According to r2SCAN+D3(BJ)-ATM, cubic Mg₄SiGeO₈ (space group F-43m) has a calculated smallest direct gap of 4.904 eV.

According to HSE06, rhombohedral MgCN₂ (magnesium cyanamide) (space group R-3m) ((0001) in-plane biaxial strain of +2.25%, no out-of-plane cell relaxation) has a calculated smallest direct gap of 5.727 eV, an energy relative to the unstrained cell of 6.038 meV/atom and a mean in-plane stress, positive in tension of 4.059 GPa.

According to r2SCAN, rhombohedral CaB₂SiO₆ (space group R-3) has a calculated smallest direct gap of 6.832 eV.

According to vdW-DF3-opt1, orthorhombic InGaPAs (space group Pmc2₁) has a calculated smallest direct gap of 0.294 eV.